Simulation summary

With r²SCAN, we obtain for an O atom (bonded to 3 Ga; 3.03 Å from the defect) at an O vacancy (charge 0; the missing O was bonded to 1 In, 1 Ga and 2 Zn; nearest metals Zn at 1.7 Å, Ga at 1.8 Å, Zn at 2.3 Å, In at 2.4 Å and Zn at 2.9 Å) in a-InGaZnO₄ model prepared by cooling at 3 K/ps (remark: such values missed their lab check; a learned potential made the glass) a ¹⁷O quadrupolar coupling constant C_Q of 4.59 MHz and a quadrupole asymmetry parameter η of 0.70.

Calculations on an O atom (bonded to 2 In, 1 Ga and 1 Zn at 1.82 to 2.27 Å) in amorphous oxide with a metal composition of In:Ga:Zn = 1:1:2 (defect-free, quenched sample 2) with LAK on r2SCAN geometries (remark: such values missed their lab check; a learned potential made the glass) yield a ¹⁷O quadrupolar coupling constant C_Q of -2.89 MHz.

With HSE06 on r2SCAN geometries, we obtain for an O atom (bonded to 2 In, 1 Ga and 1 Zn at 1.84 to 2.47 Å) in amorphous oxide with a metal composition of In:Ga:Zn = 5:1:6 (defect-free, quenched sample 4) (remark: such values missed their lab check; a learned potential made the glass) a ¹⁷O quadrupolar coupling constant C_Q of 3.13 MHz.

Calculations on an O atom (bonded to 3 Ga; 3.43 Å from the defect) at interstitial H (charge -1; as a hydroxyl; nearest metals Ga at 2.4 Å, Ga at 2.4 Å, Ga at 2.5 Å, Ga at 2.8 Å and Ga at 3.2 Å) in amorphous Ga2O3 with HSE06 on r2SCAN geometries (remark: such values missed their lab check; a learned potential made the glass; metals trap two of the electrons, and in HSE06 such forms are almost never as stable as charge +1; includes a lasting rearrangement of the glass) yield a ¹⁷O quadrupolar coupling constant C_Q of 4.21 MHz.

Calculations on an O atom (bonded to 4 In; 3.49 Å from the defect) at interstitial H (charge +1; as a hydroxyl; nearest metals Zn at 2.4 Å, In at 2.6 Å, Ga at 2.6 Å, In at 2.7 Å and In at 2.8 Å) in amorphous oxide with a metal composition of In:Ga:Zn = 10:1:1 with HSE06 on r2SCAN geometries (remark: such values missed their lab check; a learned potential made the glass) yield a ¹⁷O quadrupolar coupling constant C_Q of 2.49 MHz.

With HSE06 on r2SCAN geometries, we obtain for an O atom (bonded to 3 In at 2.05 to 2.11 Å) in amorphous oxide with a metal composition of In:Ga:Zn = 4:1:1 (defect-free, quenched sample 1) (remark: such values missed their lab check; a learned potential made the glass) a ¹⁷O quadrupolar coupling constant C_Q of 5.25 MHz.

Calculations on an O atom (bonded to 2 Ga and 1 Zn; 3.90 Å from the defect) at an O vacancy (charge 0; the missing O was bonded to 2 Ga and 1 Zn; nearest metals Ga at 1.3 Å, Ga at 1.7 Å, Zn at 2.3 Å, Ga at 3.1 Å and Zn at 3.1 Å) in amorphous oxide with a metal composition of In:Ga:Zn = 1:3:6 with HSE06 on r2SCAN geometries (remark: such values missed their lab check; a learned potential made the glass) yield a ¹⁷O quadrupolar coupling constant C_Q of 5.99 MHz.

Calculations on an O atom (bonded to 1 In and 3 Zn at 1.89 to 2.15 Å) in amorphous oxide with a metal composition of In:Ga:Zn = 3:1:2 (defect-free, quenched sample 1) with LAK on r2SCAN geometries (remark: such values missed their lab check; a learned potential made the glass) yield a ¹⁷O quadrupolar coupling constant C_Q of -0.37 MHz.

With r²SCAN, we obtain for an O atom (bonded to 3 In and 1 Zn at 2.00 to 2.39 Å) in amorphous In-Ga-Zn oxide (In:Ga:Zn = 2:1:2) (defect-free, quenched sample 4) (remark: such values missed their lab check; a learned potential made the glass) a ¹⁷O quadrupolar coupling constant C_Q of 2.09 MHz and a quadrupole asymmetry parameter η of 0.27.

With LAK on r2SCAN geometries, we obtain for an O atom (bonded to 3 In and 1 Zn; 3.69 Å from the defect) at an O vacancy holding one H (charge +1; as H on metal; the missing O was bonded to 1 In and 2 Ga; nearest metals In at 1.9 Å, Ga at 2.4 Å, Ga at 2.7 Å, Zn at 3.2 Å and Zn at 3.3 Å) in amorphous In-Ga-Zn oxide (In:Ga:Zn = 2:1:1) (remark: such values missed their lab check; a learned potential made the glass; the sign means little, as η is near 1) a ¹⁷O quadrupolar coupling constant C_Q of 2.55 MHz.

With HSE06 on r2SCAN geometries, we obtain for an O atom (bonded to 2 In, 1 Ga and 1 Zn; 3.39 Å from the defect) at interstitial H (charge -1; as H on metal; nearest metals Ga at 1.6 Å, Ga at 2.1 Å, Ga at 3.1 Å, In at 3.2 Å and In at 3.2 Å) in amorphous oxide with a metal composition of In:Ga:Zn = 3:1:1 (remark: such values missed their lab check; a learned potential made the glass; usually not the lowest form at this charge) a ¹⁷O quadrupolar coupling constant C_Q of 2.15 MHz.

With r²SCAN, we obtain for an O atom (bonded to 2 In and 1 Zn; to 2 In and 2 Zn without the defect; 2.73 Å from the defect) at an O vacancy (charge 0; the missing O was bonded to 3 In; nearest metals In at 1.5 Å, In at 2.1 Å, In at 2.5 Å, Zn at 2.8 Å and Zn at 3.3 Å) in amorphous In-Ga-Zn oxide (In:Ga:Zn = 4:2:3) (remark: such values missed their lab check; a learned potential made the glass) a ¹⁷O quadrupolar coupling constant C_Q of 3.63 MHz and a quadrupole asymmetry parameter η of 0.74.

Calculations on an O atom (bonded to 4 In; 2.74 Å from the defect) at interstitial H (charge -1; as a hydroxyl; nearest metals In at 2.6 Å, In at 2.6 Å, In at 3.2 Å, Ga at 3.2 Å and In at 3.3 Å) in amorphous indium-gallium oxide (3:1 In:Ga) with HSE06 on r2SCAN geometries (remark: such values missed their lab check; a learned potential made the glass; it may ionize in a larger cell; metals trap two of the electrons, and in HSE06 such forms are almost never as stable as charge +1) yield a ¹⁷O quadrupolar coupling constant C_Q of 1.97 MHz.

Calculations on an O atom (bonded to 4 In; 3.19 Å from the defect) at an O vacancy (charge 0; the missing O was bonded to 3 In; nearest metals In at 1.5 Å, In at 1.8 Å, In at 3.0 Å, In at 3.6 Å and In at 3.7 Å) in amorphous In2O3 with HSE06 on r2SCAN geometries (remark: such values missed their lab check; a learned potential made the glass) yield a ¹⁷O quadrupolar coupling constant C_Q of 1.19 MHz.

Calculations on an O atom (bonded to 2 In and 2 Zn at 1.94 to 2.30 Å) in amorphous indium-zinc oxide (5:1 In:Zn) (defect-free, quenched sample 1) with LAK on r2SCAN geometries (remark: such values missed their lab check; a learned potential made the glass) yield a ¹⁷O quadrupolar coupling constant C_Q of 1.76 MHz.

Calculations on an O atom (bonded to 1 In and 2 Ga; 2.78 Å from the defect) at an O vacancy (charge +2; the missing O was bonded to 1 In and 2 Ga; nearest metals Ga at 1.7 Å, Ga at 1.8 Å, In at 2.1 Å, Ga at 3.0 Å and Ga at 3.2 Å) in amorphous indium-gallium oxide (1:1 In:Ga) with r²SCAN (remark: such values missed their lab check; a learned potential made the glass) yield a ¹⁷O quadrupolar coupling constant C_Q of 4.77 MHz and a quadrupole asymmetry parameter η of 0.54.

With HSE06 on r2SCAN geometries, we obtain for an O atom (bonded to 1 In and 2 Ga at 1.84 to 2.24 Å) in amorphous oxide with a metal composition of In:Ga:Zn = 1:3:2 (defect-free, quenched sample 2) (remark: such values missed their lab check; a learned potential made the glass) a ¹⁷O quadrupolar coupling constant C_Q of 6.34 MHz.

With HSE06 on r2SCAN geometries, we obtain for an O atom (bonded to 1 In and 3 Zn; 2.83 Å from the defect) at interstitial H (charge +1; as a hydroxyl; nearest metals Zn at 2.4 Å, Zn at 2.4 Å, Zn at 2.4 Å, Zn at 2.5 Å and Zn at 2.5 Å) in amorphous In-Zn oxide (In:Zn = 1:5) (remark: such values missed their lab check; a learned potential made the glass; the sign means little, as η is near 1) a ¹⁷O quadrupolar coupling constant C_Q of 2.33 MHz.

With HSE06 on r2SCAN geometries, we obtain for an O atom (bonded to 1 In and 2 Ga; 2.70 Å from the defect) at interstitial H (charge -1; as H on metal; nearest metals Ga at 1.7 Å, Ga at 1.8 Å, Ga at 2.3 Å, Ga at 2.8 Å and In at 3.3 Å) in amorphous indium-gallium oxide (1:5 In:Ga) (remark: such values missed their lab check; a learned potential made the glass; usually not the lowest form at this charge) a ¹⁷O quadrupolar coupling constant C_Q of 5.53 MHz.

With LAK on r2SCAN geometries, we obtain for an O atom (bonded to 1 Ga and 3 Zn; 3.31 Å from the defect) at interstitial H (charge +1; as a hydroxyl; nearest metals Zn at 2.4 Å, Ga at 2.4 Å, In at 2.4 Å, Ga at 2.8 Å and In at 2.8 Å) in amorphous In-Ga-Zn oxide (In:Ga:Zn = 1:2:1) (remark: such values missed their lab check; a learned potential made the glass) a ¹⁷O quadrupolar coupling constant C_Q of -1.99 MHz.

Calculations on an O atom (bonded to 3 Ga; 3.79 Å from the defect) (the 3rd highest in coupling of 3 such) at interstitial H (charge -1; as a hydroxyl; nearest metals Ga at 2.4 Å, In at 2.4 Å, Ga at 2.6 Å, Ga at 2.7 Å and Ga at 3.3 Å) in amorphous oxide with a metal composition of In:Ga:Zn = 1:4:1 with LAK on r2SCAN geometries (remark: such values missed their lab check; a learned potential made the glass; metals trap two of the electrons, and in HSE06 such forms are almost never as stable as charge +1; includes a lasting rearrangement of the glass) yield a ¹⁷O quadrupolar coupling constant C_Q of 3.45 MHz.

With HSE06 on r2SCAN geometries, we obtain for an O atom (bonded to 2 In and 2 Zn; 3.86 Å from the defect) at interstitial H (charge +1; as a hydroxyl; nearest metals Zn at 2.4 Å, In at 2.5 Å, In at 2.8 Å, In at 3.0 Å and In at 3.1 Å) in amorphous oxide with a metal composition of In:Ga:Zn = 5:1:3 (remark: such values missed their lab check; a learned potential made the glass) a ¹⁷O quadrupolar coupling constant C_Q of -1.38 MHz.

Calculations on an O atom (bonded to 2 In and 2 Zn at 1.95 to 2.23 Å) in amorphous indium-zinc oxide (1:2 In:Zn) (defect-free, quenched sample 2) with r²SCAN (remark: such values missed their lab check; a learned potential made the glass) yield a ¹⁷O quadrupolar coupling constant C_Q of 2.70 MHz and a quadrupole asymmetry parameter η of 0.68.

Calculations on an O atom (bonded to 2 In and 2 Zn; 2.60 Å from the defect) at an O vacancy holding one H (charge +1; as H on metal; the missing O was bonded to 1 In, 1 Ga and 1 Zn; nearest metals In at 1.8 Å, Zn at 2.5 Å, Ga at 2.6 Å, In at 3.2 Å and Zn at 3.4 Å) in amorphous oxide with a metal composition of In:Ga:Zn = 1:1:4 with HSE06 on r2SCAN geometries (remark: such values missed their lab check; a learned potential made the glass) yield a ¹⁷O quadrupolar coupling constant C_Q of 3.30 MHz.